DFT results

skippenite (Bi2Se2Te) in R-3m, +1.5% (11-20) biaxial strain by HSE06+D3 (remark: doubtful) -> hole effective mass (harmonic mean over directions) 0.388 m_e
TiNiGe half-Heusler, uniaxial strain ε = +0.8% along [111] by PBEsol -> hole effective mass (harmonic mean over directions) 0.878 m_e, energy relative to the unstrained structure 0.664 meV per atom, uniaxial stress (+ tensile, − compressive) 1.946 GPa
monoclinic Sn2ZnO3 in P2_1/m by HLE16 -> hole effective mass (harmonic mean over directions) 0.983 m_e
C28H16N2 in C2/c, +1.2% shear strain between [010] and [001] by r2SCAN+D3(BJ)-ATM (remark: doubtful) -> hole effective mass (harmonic mean over directions) 5.115 m_e
Ga2Al5P7 in R3m by HLE17 -> hole effective mass (harmonic mean over directions) 0.391 m_e
chalcopyrite AgGaS2 in I-42d, +1.6% (100) biaxial strain by GLLB-SC -> hole effective mass (harmonic mean over directions) 0.555 m_e
monoclinic Pb2Sn6Se7S in Cm, +1% (010) biaxial strain by rev-vdW-DF2 -> hole effective mass (harmonic mean over directions) 0.197 m_e, energy relative to the unstrained structure 0.814 meV per atom, average in-plane normal stress (+ tensile, − compressive) 0.491 GPa
tetragonal Mg2CdHgTe4 in I-4, +3% (001) biaxial strain by r2SCAN -> hole effective mass (harmonic mean over directions) 0.316 m_e, energy relative to the unstrained structure 6.858 meV per atom, average in-plane normal stress (+ tensile, − compressive) 1.050 GPa
rhombohedral NbSeSH in R3m by rVV10 -> hole effective mass (harmonic mean over directions) 1.053 m_e
rhombohedral Ga4BP5 in R3m, under an applied pressure of 3 GPa by PBEsol -> hole effective mass (harmonic mean over directions) 0.232 m_e
tetragonal NaAgCrO4 in I-4 by PBEsol (remark: doubtful) -> hole effective mass (harmonic mean over directions) 7.740 m_e
BaHfSb2O8 in P-3m1 by SCAN (remark: doubtful) -> hole effective mass (harmonic mean over directions) 2.676 m_e
LaInSe3 in R3m by r2SCAN+rVV10 -> hole effective mass (harmonic mean over directions) 0.948 m_e
trigonal Hf3S5Te in P31m by LAK -> hole effective mass (harmonic mean over directions) 0.488 m_e
wurtzite GaP by r2SCAN -> hole effective mass (harmonic mean over directions) 0.283 m_e; vs expt.: GaP (F-43m): hole mass = 0.67 m_e (300 K)
C6H4ClNO2 in P1, at 2 GPa by GLLB-SC -> hole effective mass (harmonic mean over directions) 3.684 m_e
trigonal Zr3Hf2S7Se3 in P3m1 by r2SCAN+D3(BJ) -> hole effective mass (harmonic mean over directions) 0.278 m_e
trigonal CdMgSe2 in P3m1 by PBEsol+D3(BJ) -> hole effective mass (harmonic mean over directions) 0.417 m_e
tetragonal AlHf2NbO8 in I-4m2 by r2SCAN -> hole effective mass (harmonic mean over directions) 2.104 m_e, median of the energy distribution of optical transitions 8.674 eV
trigonal Al2TeO6 in P-31m by SCAN -> hole effective mass (harmonic mean over directions) 0.961 m_e
hexagonal SnC in P6_3mc, uniaxial strain ε = +0.8% along [11-20] by r2SCAN -> hole effective mass (harmonic mean over directions) 0.235 m_e, energy relative to the unstrained structure 0.731 meV per atom, uniaxial stress (+ tensile, − compressive) 1.911 GPa
Ca4Ti3O10 in I4/mmm, at 5 GPa by PBEsol -> hole effective mass (harmonic mean over directions) 1.234 m_e
NaHCl2 in Pnnm, +1.5% uniaxial strain along [010] by r2SCAN -> hole effective mass (harmonic mean over directions) 1.383 m_e, energy relative to the unstrained structure 0.279 meV per atom, uniaxial stress (+ tensile, − compressive) 0.317 GPa
CdAs2 in I4122, +0.8% biaxial strain in the (100) plane by r2SCAN (remark: doubtful) -> hole effective mass (harmonic mean over directions) 0.208 m_e; vs expt.: unstrained CdAs2 (tetragonal, I4122): hole mass = 0.346 m_e (single crystal, transverse, cyclotron resonance)